Simulation summary

rock salt BaO in Fm$\bar{3}$m, (001) slab, d$_{slab}$ = 5.5 Å by HSE06@PBE => theoretical band gap 3.1 eV; vs measured: bulk BaO (Fm-3m): band gap 4.2 eV (single crystal)
MoCo$_{3}$ in Pm$\bar{3}$m, (111) slab, d$_{slab}$ = 6.1 Å by DFT-PBE => net magnetic moment 0.3 μB/atom
Sn6Ge2SSe5Te2 in Pm by optB88-vdW => hole mass (harmonic mean over directions) 0.540 m_e, energy of mixing from Ge8SSe5Te2 and Sn8SSe5Te2 in the Pm structure 16.24 meV/atom
RuB2 in Pmmn, neutral B-on-Ru antisite, 24-atom cell by DFT-r2SCAN => density of states within about 0.4 eV of the Fermi level 0.218 states/eV per atom
NaLaHfZrO$_{6}$ in Cm by MACE-MPA-0 (machine-learned potential) (remark: doubtful: the cell and its end members may not have kept one structure) => energy of mixing from NaLaZr2O6 and NaLaHf2O6 in the Imm2 structure 0.563 meV/atom
Nb6AsP5 in Cm, Ti substituting for Nb (site 4 of 6), 1 in 18 by DFT-PBE => lattice constant a 11.99 Å, lattice constant b 3.366 Å, lattice constant c 10.06 Å, mean distance from the doped site to its 6 nearest neighbours 2.547 Å, change in volume per atom -0.192 %
GaAlN$_{2}$ in Pmn2$_{1}$, (100) slab, d$_{slab}$ = 7.9 Å by PET-OMAD-S (machine-learned potential) => surface energy 2.1 J/m2
In3GaP4 in P1 by DFT-r2SCAN => lattice constant a 4.089 Å, lattice constant b 7.094 Å, lattice constant c 7.104 Å
Ge2BiSb3Te8 in Pm by DFT (LDA) (remark: doubtful: the gap is so narrow that the bands may be inverted) => mean electron effective mass 0.11 m_e
Hg3AsSe3SI in P63mc, sheet, 1 layer by r²SCAN+D3(BJ) (remark: doubtful) => electron affinity 3.8 eV
CdInS$_{2}$Br in C2/m by HSE06@PBE => theoretical band gap 2.2 eV
MgZnO2 in P-4m2, neutral Zn vacancy, 32-atom cell, from the pure elements by DFT-PBEsol => formation energy 6.1 eV
zinc blende SiGe, (110) slab, hydrogen-terminated film, 4.0 Å thick by DFT-PBEsol => ionization energy 4.9 eV
InSbTe$_{3}$ in R3m, free-standing 2D crystal, number of layers: 1 by PBE+D4 (remark: doubtful) => electron affinity 4.5 eV
3C-GaP, neutral P$_{\mathrm{Ga}}$, 32-atom supercell, Ga-rich conditions by PET-OMat-S (machine-learned potential) => formation energy 3.4 eV
TaNbP$_{2}$O$_{10}$ in P4mm by DFT-PBE => energy of mixing from NbPO5 and TaPO5 in the P4/nmm structure 1.062 meV/atom